- Ga1 O1 [P6₃/mmc], treated as non-magnetic: r2SCAN ΔH_f -1.61 eV atom⁻¹
- K4CdAsP [I4mm]: r2SCAN ΔH_f -0.41 eV atom⁻¹
- Co1 Pt2 Te4 [P3m1]: r²SCAN+rVV10 ΔH_f -0.34 eV atom⁻¹
- Cu3 Hf1 O5 [P1]: r2SCAN ΔH_f -1.62 eV atom⁻¹
- Cd6 O10 Pr2 [P2₁/c]: r2SCAN ΔH_f -1.78 eV atom⁻¹
- Nb1 Pd1 S3 [C2/m]: r²SCAN+rVV10 ΔH_f -0.86 eV atom⁻¹
- IrTeF7 [P21]: r²SCAN+rVV10 ΔH_f -1.93 eV atom⁻¹
- Bi1 O2 Sc1 [Pmmn]: r²SCAN+rVV10 ΔH_f -2.54 eV atom⁻¹
- O7 Ta2 Zr1 [P2₁/c]: r²SCAN+rVV10 ΔH_f -3.31 eV atom⁻¹
- MoGe3P5 [P-1]: r²SCAN+rVV10 ΔH_f -0.12 eV atom⁻¹
- F6 Nb1 Tl1 [Fm-3m]: r2SCAN ΔH_f -3.07 eV atom⁻¹
- BiFe3O6 [Pbcm]: r²SCAN+U+rVV10 ΔH_f -1.61 eV atom⁻¹
- Ga1 Hf6 Pb1 [Fm-3m]: r2SCAN ΔH_f -0.14 eV atom⁻¹
- IrWSe5 [P-1]: r²SCAN+rVV10 ΔH_f -0.40 eV atom⁻¹
- Ni1 Pb3 Zr5 [P6₃/mcm]: r2SCAN ΔH_f -0.42 eV atom⁻¹
- Ba1 Bi1 F1 S2 [Pmn2₁]: r²SCAN+rVV10 ΔH_f -2.01 eV atom⁻¹
- Fe1 Ir1 Na2 O6 [R-3]: r²SCAN+U ΔH_f -1.33 eV atom⁻¹
- MnAl2Sn [P4/nmm]: r2SCAN ΔH_f -0.13 eV atom⁻¹
- B1 Ti2 [I4/mcm]: r2SCAN ΔH_f -0.43 eV atom⁻¹
- Mg5 P2 Si1 [C2/c]: r²SCAN+rVV10 ΔH_f -0.55 eV atom⁻¹
- S5 Zn3 Zr1 [P31m]: r²SCAN+rVV10 ΔH_f -1.18 eV atom⁻¹
- Fe3 H20 Mg5 [I-4m2]: r2SCAN ΔH_f -0.21 eV atom⁻¹
- B1 Co2 P1 Se6 [P-31m]: r²SCAN+rVV10 ΔH_f -0.19 eV atom⁻¹
- Bi8 Rh7 Ti8 [F-43m]: r²SCAN+rVV10 ΔH_f -0.52 eV atom⁻¹
- Ge3 In1 N5 [P2₁]: r2SCAN ΔH_f -0.02 eV atom⁻¹
- Sc6 Si1 [Cmcm]: r2SCAN ΔH_f -0.21 eV atom⁻¹
- BaPbAc2Ni2Ru2O12 [R-3]: r2SCAN ΔH_f -2.09 eV atom⁻¹
- Br7 Cr1 In1 [P-1]: r²SCAN+U+rVV10 ΔH_f -0.88 eV atom⁻¹
- Li15 Mn4 O13 P7 [P-42m]: HSE06 ΔH_f -1.85 eV atom⁻¹
- ZnB4Sb3 [P1]: r²SCAN+rVV10 ΔH_f 0.06 eV atom⁻¹
- CsRuO4(O2)Cl [P21]: r2SCAN ΔH_f -0.88 eV atom⁻¹
- Bi1 O5 Si1 Ti1 [P1]: r²SCAN+U+rVV10 ΔH_f -2.64 eV atom⁻¹